{"formula": "La2Cu2GeSn", "sg": "P-6m2, no. 187", "xc": "DFT (r2SCAN)", "single-crystal elastic constant C44 [GPa]": 44.80, "Poisson's ratio (Voigt–Reuss–Hill average)": 0.263, "longitudinal wave velocity of the polycrystalline aggregate [km s⁻¹]": 4.376, "transverse elastic wave velocity in the polycrystal [km s⁻¹]": 2.482, "elastic Debye temperature θD [K]": 286.3}